First-principles data

r²SCAN gives a neutral vacant titanium site (site 2 of 3) in Ti₄CoCu₃ (I4mm, tetragonal) (supercell of 32 atoms) a mean radial displacement of the defect's first coordination shell (positive outward) of -0.090 Å and a maximum change in position of a host atom of 0.363 Å.